Q: What does sX-LDA give for the (10-10) surface of In2S3 (R-3c) (7.6 Å film) (remark: doubtful: it includes the strain energy of another functional's geometry)?
A: The surface energy is 0.43 J/m².

Q: What does SevenNet-0 (machine-learned potential) give for Pt8Sb(1 1 0) (I4/mmm, no. 139) (d_slab = 11.9 Å)?
A: The surface energy is 1.49 J/m².

Q: What does HSE06 hybrid DFT give for Zr5Zn4Ga(1 1 0) (P4/mmm, no. 123) (d_slab = 8.7 Å) (remark: doubtful: it includes the strain energy of another functional's geometry)?
A: The surface energy is 1.67 J/m².

Q: What does DFT (PBEsol) give for Pd3In(1 0 0) (Pmmn, no. 59) (d_slab = 6.9 Å)?
A: The surface energy is 1.42 J/m².

Task: estimate the r2SCAN meta-GGA result for V2CSn MAX phase(11-20) (d_slab = 7.7 Å).
Answer: surface energy 2.06 J/m²

Task: estimate the rev-vdW-DF2 result for the (10-11) surface of RhPd4 (R-3m) (4.7 Å film) (remark: doubtful: it includes the strain energy of another functional's geometry).
Answer: surface energy 2.06 J/m²

Q: What does DFT-LDA give for Y5AsSb4(1 1 0) (I4/mmm, no. 139) (d_slab = 12.1 Å) (remark: doubtful: it includes the strain energy of another functional's geometry)?
A: The surface energy is 0.75 J/m².

Task: estimate the SevenNet-0 (machine-learned potential) result for Sc3SeS2(0 0 1) (Immm, no. 71) (d_slab = 5.6 Å).
Answer: surface energy 1.00 J/m²

Q: What does r2SCAN meta-GGA give for α-Na2UO4(1 0 0) (d_slab = 5.7 Å)?
A: The surface energy is 0.58 J/m².

Q: What does r2SCAN+SOC give for the (11-20) surface of In2Ga2PSb3 (R-3m) (7.9 Å film) (remark: doubtful: it includes the strain energy of another functional's geometry)?
A: The surface energy is 0.36 J/m².

Task: estimate the vdW-DF-cx result for the (010) surface of Mg5Rh6Sn (Cmmm) (13.1 Å film) (remark: doubtful: it includes the strain energy of another functional's geometry).
Answer: surface energy 1.92 J/m²

Q: What does PBEsol+SOC give for UMn4P2(0 0 1) (P4_2/mnm, no. 136) (d_slab = 3.6 Å) (remark: doubtful)?
A: The surface energy is 2.69 J/m².

Task: estimate the MACE-MPA-0 (machine-learned potential) result for La2NiPtO6(0 1 0) (P2_1/c, no. 14) (d_slab = 5.7 Å).
Answer: surface energy 1.15 J/m²

Q: What does EAM (force field) give for the (010) surface of PtPd2Cu (Cmcm) (7.7 Å film)?
A: The surface energy is 1.91 J/m².

Q: What does r2SCAN+SOC give for BaIrPdIn2(1 0 0) (P4/nmm, no. 129) (d_slab = 9.3 Å) (remark: doubtful: it includes the strain energy of another functional's geometry)?
A: The surface energy is 0.82 J/m².

Task: estimate the PET-OMat-S (machine-learned potential) result for TiTa2Ge3Si3(0 0 1) (C2, no. 5) (d_slab = 6.7 Å).
Answer: surface energy 1.76 J/m²